Calculated properties

We ran LDA on Sn3TaS5TeSe2 [Pm] (remark: doubtful: it includes the strain energy of another functional's geometry) and found that its formation energy referenced to the Pm phases of TaSn3S5Se3 and TaSn3S5Te3 is 3.183 meV atom⁻¹.